formula & functional & remark & E$_{ads}$ (negative if bound) [eV] & ΔE$_{f}$ (vs. CH$_{4}$(g), HCl(g), H$_{2}$(g)) [eV] \\
\hline
CH$_{3}$Cl on the (111) surface of molybdenum & r²SCAN+rVV10//rev-vdW-DF2 & the same calculation in rev-vdW-DF2 missed its lab check & -0.70 & 0.24 \\